First-principles data

Compound  System  Theory  Wiberg bond order from Zr to the ligand's O on N  Wiberg bond order from Zr to the ligand's carbonyl O  Lowest Wiberg index between zirconium and a hydroxo ligand  Greatest Wiberg bond index from Zr to a hydroxido ligand  Wiberg bond index (WBI) of the Zr–water bond
aqueous [Zr(C2H4NO2)(OH)3(H2O)]  distorted octahedral, singlet, ligand bound by 1 O on N and 1 carbonyl O, protonated at amide N; ligand, in any protonation state: acetohydroxamate  ωB97M-V/SMD//B3LYP-D4 with no outer waters  0.54  0.38  0.83  0.85  0.24